DFT results

BeGeAsP in Cc was studied in HSE06, where its computed smallest valence-to-conduction band separation at the same k-point equals 1.73 eV.
Within HSE06, La<sub>2</sub>O<sub>2</sub>Te in I4/mmm is found to have a computed smallest valence-to-conduction band separation at the same k-point of 3.06 eV.